Calculated properties

When Sc6Ag2Ga3Sn (I4mm) is calculated with HSE06, the calculated bandgap energy is 0.00 eV. We ran WC on MoIrCo3Ni3 (P-4m2) and found that its calculated bandgap energy is 0.00 eV.